{"formula": "adsorbate-free Ru(0001)", "case": "etch step XeF2(g) → F (on 3 Ru) + XeF (on 2 Ru) (XeF2 breaking its Xe-F bond), lateral cell area of 1.01 nm²", "xc": "RPBE//r²SCAN+rVV10", "remark": "not checked against measurements", "reaction energy (from the separated reactants to the product) [eV]": -1.69}